Computed values

Crystal  Symmetry  System  Theory  Result
Cu₂ZnMnTe₄(100)  I-42m, tetragonal  -  DFT-r2SCAN  workfunction 5.26 eV
Co₇Pt  Fm-3m, cubic  -  DFT-r2SCAN  maximum local magnetic moment 2.04 Bohr magnetons; magnetization 1.74 T; abs((N_↑ − N_↓)/(N_↑ + N_↓)) at EF 68 %; energy advantage of parallel spin alignment over the best alternative arrangement 126 meV per magnetic atom
AgZn₂AlS₄  I-42m, tetragonal  -  DFT-HSE06  lattice contribution to the a-axis thermal conductivity at 300 K (HSE06 + BTE) 5.61 W/(m K); HSE06 phonon thermal conductivity in the b direction at 300 K from Boltzmann transport theory 5.61 W/(m K); HSE06 lattice thermal conductivity κ_lat in the c direction at 300 K from the phonon Boltzmann equation 4.12 W/(m K); Λ at κ_cum/κL = 0.5 (HSE06 phonon BTE, 300 K) 156.9 nm; average lattice thermal conductivity without isotope scattering at 300 K from the Boltzmann transport equation using HSE06 5.21 W/(m K); fractional four-phonon scattering rate Γ4/Γ_tot of heat-carrying phonons at 300 K from the HSE06 Boltzmann transport equation (BTE) 21.5 %
double perovskite La₂NiOsO₆(11-3)  -  -  DFT-r2SCAN  surface formation energy 1.32 J/m^2
Rb₂PtO₂  Immm, orthorhombic  temperature: 300  DFT-r2SCAN  κL along the highest-κ direction at 300 K (r2SCAN, BTE) 14.32 W/(m K); isotopically pure average lattice thermal conductivity at 300 K (r2SCAN, BTE) 6.00 W/(m K); Γ_4ph/Γ_total of heat-carrying phonons at 300 K (r2SCAN, BTE) 19.0 %; MFP below which phonons contribute 50% of κ_lat at 300 K (r²SCAN, BTE) 10.2 nm; lattice thermal conductivity along the a axis at 300 K from the Boltzmann transport equation with r2SCAN 14.32 W/(m K); BTE-calculated b-direction phonon thermal conductivity κph at 300 K in r2SCAN 2.15 W/(m K)
Y2NiZn  P21/m  -  DFT-r2SCAN  hyperbolic bandwidth 0.00 eV; chroma 5; lightness L* 80; colour coordinate a* -1; CIELAB b* 5; smallest principal value of ħω_p 2.54 eV
ZnBeGe₂N₄  I-4, tetragonal  -  AMSET without the carriers' screening of phonons (r²SCAN's bands fitted to HSE06's, with spin-orbit coupling)  n-type carrier mobility at 900 K computed with AMSET 49 cm²/(V s); peak n-type thermoelectric power factor S²σ at 900 K from AMSET 5.0 μW/(cm K²); thermoelectric power from AMSET for 10¹⁹ electrons/cm³ at 900 K -250 μV/K; maximum figure of merit zT under electron doping at 900 K using an assumed lattice thermal conductivity 0.33; AMSET-calculated n-type mobility at 900 K along the axis with the second-highest mobility 48 cm²/(V s); intrinsic electron–polar-phonon scattering rate at 900 K 114.3 per ps
Sc₂CoAgSn₂  P3m1, trigonal  -  r²SCAN+rVV10  magnetization M 0.00 μB/atom
lead magnesium tungstate  Fm-3m, cubic  -  r²SCAN with the gap of HSE06, with independent particles  largest principal refractive index at 450 nm 2.65
ordered PbSe₀.₅S₀.₅  R-3m, rhombohedral  -  phonons at Γ and the response to a field (r²SCAN)  effective energy of the polar optical phonons 22 meV
AlZr4Se8  F-43m  -  DFT-r2SCAN  atomic volume 24.5 A^3/atom
HfNiAl  P-62m  -  DFT-r2SCAN  heat of formation -0.68 eV/atom